First-principles data

one He atom on isolated single-layer h-BN with a tetravacancy of one N and its three neighbours, functionalized with 6 H atoms, one on each rim atom, at the transition state for passing through
functional: r2SCAN+rVV10
widening of the pore, nearest-H in-plane shift away from the guest, averaged: 0.04 Å